DFT results

single Au adatom at a close-packed step of Cu(100) / RPBE (remark: the same calculation in r2SCAN+rVV10 missed its lab check on metal adatoms) / adsorption energy at the step foot, relative to the free atom (negative = bound): -2.897 eV
the reaction Co(Cp)* → Co* + (Cp)* on Co/Si-terminated CoSi(100) / rev-vdW-DF2 (remark: a much lower path may exist; DFT didn't follow the whole path) / Co-C bond length in the transition state (breaking bond): 2.80 angstrom / magnitude of the imaginary frequency at the transition state in the rigid-slab approximation: 84 cm-1 / net adsorbate charge at the transition state from Bader analysis: -0.43 e / zero-point energy contribution to the forward activation barrier: -0.09 eV
quartz (SiO2) [P3221, no. 154], H–H defect pair (H_i–H_i), in its lowest form at each charge / HSE06 (remark: not checked against measurements) / lowest principal value of the force dipole tensor at defect charge q = 0 (positive when it dilates the crystal): 0.7 eV / middle principal value of the elastic dipole tensor P_ij at q = 0 (positive = expands the crystal): 3.5 eV / P_1 in the 0 charge state (elastic dipole principal values ordered P_1 ≥ P_2 ≥ P_3, positive for dilatation of the crystal): 4.9 eV
oxygen vacancy complexed with hydrogen in the vicinity of the interface of amorphous Al2O3 with bixbyite-type In2O3(001), 0.1 Å into the amorphous Al2O3 from interface 1 / r2SCAN (remark: one site in one model; one charge is only metastable; the passivant doesn't stay bonded at the defect; the same calculation in HSE06 missed its lab check) / position of the +3/+2 defect level above the bixbyite In2O3 valence band maximum: 1.75 eV / position of the +3/+1 defect level above the bixbyite In2O3 valence band maximum: 1.69 eV